Calculated properties

crystal	space group	case	method	cutoff frequency for 50% of the phonon heat transport in 100 nm grains [1/cm]	cutoff frequency for 90% of the phonon heat transport in 100 nm grains [1/cm]
Ga2O(PO4)	P-1	at 600 K	r2SCAN	118	589